Formula & Space group & Case & Functional & Calculated Eg [eV] & lab value \\
\hline
SnSi2Ge3 & P3m1 & -0.8% biaxial strain in the (11-20) plane & r2SCAN & 0.00 & - \\
GeSi3O8 & C2/m & ε_biax = +2.25% in the (010) plane & GW (G0W0 from PBE) & 5.86 & - \\
TiZrNTe2 & - & 2D sheet & PBE & 0.00 & - \\
Hg5STe4 & R3m & - & HSE06 & 0.00 & - \\
RuTaO4 & Cmmm & - & PBEsol & 0.00 & - \\
cubic BaTiO3 & Pm-3m & under uniaxial strain of +2% in the [001] direction & GW (G0W0 from PBE) & 3.02 & unstrained BaTiO3 (Pm-3m): band gap 3.41 eV (thermal gap from high-temperature equilibrium conductivity (above 600 C), conductivity minimum vs PO2) \\
Sn4ZrSe9Te & P3m1 & - & r²SCAN+rVV10 & 0.00 & - \\
BaCu2PCl & I4mm & - & PBE+D3 & 0.00 & - \\